## MoI4 adsorbed on the Si-terminated Mo3Si(110) surface pre-covered by 5.9 I nm⁻², 1.35 nm² cell
rev-vdW-DF2 results
longest Mo–I bond in the adsorbed species: 2.59 Å